* thallium indium disulfide-II, (11-20)-oriented surface, 5.8 Å film: PBEsol mean distance to the nearest neighbour 2.608 Å, distance between the film's outermost nuclei 4.227 Å, shortest distance between two atoms 2.384 Å
* CrSi (P213), (001) surface, 11.4 Å film: PBEsol (remark: doubtful) mean distance to the nearest neighbour 2.306 Å, distance between the film's outermost nuclei 9.996 Å, shortest distance between two atoms 2.214 Å
* HfN2Ti (P4/nmm), (100)-oriented surface, 7.8 Å film: PBE mean distance to the nearest neighbour 2.092 Å, distance between the film's outermost nuclei 6.219 Å, shortest distance between two atoms 2.016 Å
* NbO4Ti (I-4m2), (100)-oriented surface, 7.8 Å film: PBE mean distance to the nearest neighbour 1.888 Å, distance between the film's outermost nuclei 6.207 Å, shortest distance between two atoms 1.793 Å
* IrO2 (P42/mnm), (100) surface, 11.2 Å film: PBEsol mean distance to the nearest neighbour 1.951 Å, distance between the film's outermost nuclei 10.88 Å, shortest distance between two atoms 1.941 Å
* fcc copper, (111)-oriented surface, 10.5 Å film: PBE mean distance to the nearest neighbour 2.557 Å, distance between the film's outermost nuclei 8.350 Å, shortest distance between two atoms 2.557 Å
* GeO4Sn (P21/c), (001)-oriented surface, 7.7 Å film: PBE mean distance to the nearest neighbour 1.867 Å, distance between the film's outermost nuclei 7.110 Å, shortest distance between two atoms 1.767 Å
* CNNb2 (P-3m1), (10-10)-oriented surface, 10.4 Å film: PBEsol mean distance to the nearest neighbour 2.155 Å, distance between the film's outermost nuclei 9.056 Å, shortest distance between two atoms 2.106 Å